[r²SCAN] ZrAl3 (space group I4/mmm), D023 structure, in tension along [110], other stresses relaxed: distance between the Zr-Al neighbours that the load stretches most (at 0% tensile strain) = 2.830 Å, distance between the Zr-Al neighbours that the load stretches most (at 1% tensile strain) = 2.859 Å, distance between the Zr-Al neighbours that the load stretches most (at 2.5% tensile strain) = 2.901 Å, distance between the Zr-Al neighbours that the load stretches most (at 5% tensile strain) = 2.972 Å, distance between the Zr-Al neighbours that the load stretches most (at 7.5% tensile strain) = 3.043 Å, distance between the Zr-Al neighbours that the load stretches most (at 10% tensile strain) = 3.114 Å